Calculated properties

[r2SCAN] RhTeCl, neutral Rh monovacancy in a sheet, 36-atom cell (remark: doubtful): ionization energy = 5.66 eV
[HSE06] Nb11Mo (space group Cmmm), (010) surface, 13.8 Å film (remark: doubtful: it includes the strain energy of another functional's geometry): surface energy = 2.30 J/m²
[r2SCAN] TiIrPt2 (space group P4/mmm): density of states within about 0.4 eV of the Fermi level = 0.492 states/eV per atom
[HSE06] CrPd14Ag (space group P4/mmm), neutral Pd monovacancy (site 4 of 5), 32-atom cell: density of states within about 0.4 eV of the Fermi level = 0.607 states/eV per atom, spin polarisation near the Fermi level = -57.88 %, net spin moment of the cell = 0.362 μB, largest spin moment on one atom = 3.551 μB